First-principles data

Within r2SCAN, a ruthenium-for-nitrogen substitution in Ta₄N₃ in I4/mmm, no. 139 (ordered alloy, lowest-energy inequivalent site, rich limits from the pure elements or spontaneous vacancy formation, competing phases ignored) (remark: not checked against measurements) is found to have a defect formation energy of dissolved Ru, Ta-rich chemical potentials, bulk Ru reference of 5.83 eV and a defect formation energy of dissolved Ru, N-rich chemical potentials, bulk Ru reference of 6.20 eV.
Within r2SCAN, the Σ3 [11̄0] asymmetric tilt grain boundary with boundary planes (552) and (112) in bcc Nb (remark: not checked against measurements) is found to have a W_sep (work of separation) of 3.74 J/m².
a regular C-C bond near the SiO₂/4H-SiC interface (polar faces, model 4) (1.1 Å into the 4H-SiC from interface 1, the Si face, (0001), of 4H-SiC against SiO2, total charge 0, reaction: C-C + HCl → C-Cl + H-C) was studied in r2SCAN (remark: one path at one site in one model; the end is hardly a minimum; not checked against measurements), where its reverse activation energy equals 0.01 eV and its energy of reaction (final minus initial state) equals 4.36 eV.
gallium(III) arsenide in F4̄3m, no. 216 (tensile loading in the [110] direction, uniaxial stress state) was studied in r2SCAN, where its length of the most stretched Ga–As bond at 0% tensile strain equals 2.455 Å, its length of the most stretched Ga–As bond at 1% tensile strain equals 2.464 Å, its length of the most stretched Ga–As bond at 2.5% tensile strain equals 2.477 Å, its length of the most stretched Ga–As bond at 5% tensile strain equals 2.502 Å, its length of the most stretched Ga–As bond at 7.5% tensile strain equals 2.528 Å and its length of the most stretched Ga–As bond at 10% tensile strain equals 2.555 Å.
Within transition-state theory on HSE06-D3(BJ)//r2SCAN+rVV10, the etch step *HfCl2 + HCl(g) → *HfCl2-Cl + H (on 1 O) (HCl splitting its H-Cl bond) on chlorinated monoclinic HfO₂(1̄11) bearing 2.3 terminal Cl nm⁻² and 6.9 bridging Cl nm⁻² (at a site where one Hf atom starts bonded to O at 1.98, O at 2.03, O at 2.06, O at 2.17, O at 2.31, Cl at 2.42, Cl at 2.73 Å, 1.31 nm² cell) (remark: not checked against measurements; includes the strain of a crowded layer) is found to have a log10 of the rate per vacant site in s⁻¹ for barrier crossing from the gas phase, 1 Torr and 25 °C of -29.2, a log10 of the rate per vacant site in s⁻¹ for barrier crossing from the gas phase, 1 Torr and 250 °C of -15.8, a log10 of the rate per vacant site in s⁻¹ for barrier crossing from the gas phase, 1 Torr and 600 °C of -8.6, a log10 of the first-order rate constant in s⁻¹ for reaction of the adsorbed reactant at 25 °C of -24.8, a log10 of the first-order rate constant in s⁻¹ for reaction of the adsorbed reactant at 250 °C of -9.4 and a log10 of the first-order rate constant in s⁻¹ for reaction of the adsorbed reactant at 600 °C of -1.2.
Within PBE0-D3(BJ)//ωB97X-D3(BJ), the gas-phase dissociation ZnCl(dmae) → Zn(dmae) + Cl (dmae: 2-dimethylaminoethoxo) (remark: not checked against measurements) is found to have a D_0 of 4.65 eV.
Within transition-state theory on optB88-vdW//r2SCAN+rVV10, the reaction O-[C5H13O2Si]* + MoO2Cl2 → O-MoO2Cl* + [C5H13O2Si]Cl at a full inhibitor layer of trimethoxy(propyl)silane (bound by Si(nPr)(OMe)3 + H* → SiC5H13O2* + CH4O; 1.6 per nm²), less one molecule per cell, on amorphous Ta₂O₅ surface with an OH density of 4.7 nm⁻² (supercell area 1.27 nm², p_gas = 10 Pa) (remark: not checked against measurements; an unconfirmed saddle; one patch of a glass that a learned potential made; the slab has a lower form; with estimated vibrations) is found to have a log10 of the forward rate constant from the adsorbed state (s⁻¹) at 400 °C of -2.2.
4H-SiC (space group P6₃mc) with 0.781% of the Si atoms replaced by B (3.8×10²⁰ cm⁻³) (neutral dopants periodically arranged on hexagonal sites (4 C neighbors, symmetry 3m), undoped lattice constants from r2SCAN, SOC omitted) was studied in r2SCAN (remark: not checked against measurements; another form is close in energy, and other methods may prefer it), where its free-hole-to-acceptor ratio p/N_A equals 1.
Within r2SCAN, a vacancy–zinc defect pair (V_O–Zn_Al) in α-aluminium oxide (in the q = +1 charge state) is found to have a mean Bader charge on 2 O atoms at 2.2 Å from the defect centre of -1.60 e, a mean Bader charge on 2 O atoms at 2.3 Å from the defect centre of -1.57 e, a Q_Al (Bader, single atom at r = 2.4 Å from the defect centre) of 2.50 e, a Q_O (Bader, single atom at r = 2.7 Å from the defect centre) of -1.69 e, a Q_Al (Bader, single atom at r = 2.7 Å from the defect centre) of 2.49 e and a mean Bader charge on 2 O atoms at 2.9 Å from the defect centre of -1.68 e.
An O atom (bonded to 1 Ga and 3 Zn; 3.64 Å from the defect) at an O vacancy (charge 0; the missing O was bonded to 1 In, 1 Ga and 1 Zn; nearest metals Zn at 1.5 Å, Ga at 1.7 Å, In at 2.1 Å, Ga at 2.9 Å and Zn at 3.5 Å) in a-In–Ga–Zn–O with cation ratio In:Ga:Zn = 2:1:1 was studied in r2SCAN (remark: such values missed their lab check; a learned potential made the glass), where its C_Q (e²qQ/h) of ¹⁷O equals 3.83 MHz and its EFG tensor asymmetry equals 0.20.
Within scalar-relativistic LDA, a neutral Cl atom interacting with a neutral Rb atom in vacuum (lowest state found, E(AB) − E(A) − E(B)) (remark: not checked against measurements) is found to have an E_int at R = 1.1 Å of 83.55 eV, an E_int at R = 1.2 Å of 55.47 eV, an E_int at R = 1.3 Å of 37.66 eV, an E_int at R = 1.4 Å of 26.36 eV, an E_int at R = 1.5 Å of 18.27 eV and an E_int at R = 1.6 Å of 11.88 eV.
the attack of aqueous F⁻, accompanied by NH₄⁺, on SiO₂ (modeled by the Si(OSiH₃)₃-OH cluster) with rupture of the Si–O bond (associative mechanism, 3 additional explicit waters, preformed etchant complex at 1 mol/L) was studied in PBE0-D3(BJ)/SMD//B3LYP-D4 (remark: this method missed its lab check), where its Gibbs free energy barrier at 25 °C (largest rise from the reactants or any preceding minimum) equals 72.3 kJ mol⁻¹ and its log10 of the per-bond transition state theory rate in s⁻¹ at 25 °C with 1 M preformed etchant complex equals 0.1.
Within RPBE ΔSCF on r2SCAN+rVV10 geometries, an O atom (bonded to C, and to Ru of the surface; one of 2 alike) of intact adsorbed RuCpEt(CO)2 on Ru(0001) with a quarter monolayer of atomic oxygen adsorbed at hcp hollows in a (2×2) arrangement (areal coverage of 0.99 per square nanometer) (remark: not checked against measurements; at best metastable, as a reacted form is lower) is found to have a core-level O 1s binding-energy shift (relative to O bonded to C in gaseous RuCpEt(CO)2, after adding the adsorbate-free surface's work function) of -2.48 eV.
Within harmonic transition-state theory on r2SCAN+rVV10//rev-vdW-DF2, the reaction P2* → 2 P* on Al-terminated θ-CuAl2(001) (remark: the same calculation in rev-vdW-DF2 missed its lab check on barriers; the surface itself rearranges) is found to have a 200 °C forward rate constant, log10(k/s⁻¹) of 12.0, a 300 °C forward rate constant, log10(k/s⁻¹) of 12.1 and a 400 °C forward rate constant, log10(k/s⁻¹) of 12.2.
Within optB88-vdW//rev-vdW-DF2, the reaction SiCH3* → CH3* + Si* on Ru/Si-terminated CsCl-type RuSi(110) (remark: the same calculation in rev-vdW-DF2 missed its lab check) is found to have an E_TS − E_IS, with the adsorbed reactant as initial state of 1.41 eV.
wurtzite Al0.75Sc0.25N with Ga on 8.33% of the cation sites ((0001) film at -1% biaxial strain, one quasi-random Al32Sc12Ga4N48 cell) was studied in r2SCAN (remark: the same calculation in r2SCAN+rVV10 missed its lab check), where its thickness coupling coefficient kt² equals 9.7 %.
An In atom (bonded to 5 O; 3.24 Å from the defect) at an O vacancy (charge +2; the missing O was bonded to 2 Ga and 1 Zn; nearest metals Ga at 2.1 Å, Zn at 2.2 Å, Ga at 2.6 Å, Zn at 3.0 Å and In at 3.2 Å) in amorphous-phase InGaZnO₄ was studied in HSE06 on r2SCAN geometries (remark: such values missed their lab check, which had only other elements; a learned potential made the glass), where its ¹¹⁵In nuclear quadrupole coupling constant (C_Q) equals 164 MHz.
Within r2SCAN molecular dynamics, the recoil ejection of Si from the surface of p(2×2) buckled-dimer model of the bare Si₀.₅Ge₀.₅(100) surface (kick 25° from the outward normal at a random open azimuth to the Si atom, which has 3 Si-Ge bonds to the surface and lies 0.88 Å below the highest atom, 1.22 nm² cell at 0 K, one trajectory after a recoil of 6.818 eV) is found to have a restoring force F acting on the recoiling Si atom at 93.01 fs of 0.36 eV/Å and a restoring force F acting on the recoiling Si atom at 118.68 fs of 0.26 eV/Å.
A Ga atom (bonded to 4 O; 2.69 Å from the defect) at an O vacancy (charge +2; the missing O was bonded to 2 Ga and 1 Zn; nearest metals Zn at 2.1 Å, Ga at 2.7 Å, Ga at 2.9 Å, Ga at 3.3 Å and Ga at 3.3 Å) in a-In–Ga–Zn–O with cation ratio In:Ga:Zn = 1:2:1 was studied in r2SCAN (remark: such values missed their lab check; a learned potential made the glass; includes a lasting rearrangement of the glass), where its C_Q(⁷¹Ga) equals -23.5 MHz and its EFG tensor asymmetry equals 0.54.
Within r2SCAN+rVV10//rev-vdW-DF2, the elementary step Si₂H₆_ad → 2 SiH₃_ad on Mo(110) with a Br precoverage of 3.6 × 10¹⁴ atoms/cm² (cell cross-section 1.12 nm^2) (remark: the same calculation in rev-vdW-DF2 missed its lab check on clean surfaces' barriers; only an estimate, as no saddle converged; further bonds break past the saddle; the top lies below the separated reactants or products) is found to have a transition-state energy referenced to the vapor-phase reactant of -2.29 eV.
The reaction OH* + EtOH → OEt* + H2O (EtOH = ethanol) on amorphous SiO2 with 4.1 OH per nm² (1.45 nm² cell) was studied in r2SCAN+rVV10 (remark: one patch of a glass that a learned potential made; the saddle covers only part of the step; the slab has a lower form), where its Si–O separation at the saddle point for the bond that forms equals 1.79 Å, its H-O distance at the transition state (a bond that the reaction forms, shorter of two) equals 1.18 Å, its H-O distance at the transition state (a bond that the reaction forms, longer of two) equals 1.28 Å, its shorter of the two scissile oxygen–hydrogen bond distances at the transition state equals 1.16 Å, its longer of the two scissile O–H bond lengths in the TS geometry equals 1.22 Å and its Si–O separation at the saddle point for the bond that breaks equals 1.80 Å.
Within r2SCAN, wurtzite ZnO alloyed with Mg at 33.3% of the cation sites ((0001) growth plane, +2% biaxial strain, disorder represented by a single quasi-random Zn₃₂Mg₁₆O₄₈ supercell) (remark: the same calculation in r2SCAN+rVV10 missed its lab check) is found to have a high-frequency dielectric constant perpendicular to the c axis of 3.66 and a high-frequency relative permittivity ε_∞ along c of 3.70.
the gas-phase dissociative electron attachment e⁻ + GaCl(NMe2)2 → Ga(NMe2)2⁻ + Cl was studied in B2GP-PLYP-D3(BJ)//ωB97X-D3(BJ) (remark: not checked against measurements), where its thermochemical threshold E_th(0 K) equals 2.97 eV.
A nitrogen–nitrogen defect pair (Nᵢ–Nᵢ) in hexagonal gallium(III) nitride (in the q = +2 charge state) was studied in r2SCAN (remark: such values missed their lab check, which had only other elements), where its initial-state chemical shift of the gallium 2p binding energy for one atom 2.1 Å from the centre of the defect, referenced to the perfect lattice equals 1.49 eV, its initial-state chemical shift of the gallium 2p binding energy for one atom 2.4 Å from the centre of the defect, referenced to the perfect lattice equals 1.26 eV, its ΔE_B(Ga 2p) relative to the perfect crystal (initial state, mean of 2 atoms 2.8 Å from the defect centre) equals 1.04 eV, its ΔE_B(Ga 2p) relative to the perfect crystal (initial state, mean of 2 atoms 3.2 Å from the defect centre) equals 0.96 eV and its initial-state chemical shift of the gallium 2p binding energy for one atom 3.5 Å from the centre of the defect, referenced to the perfect lattice equals 1.04 eV.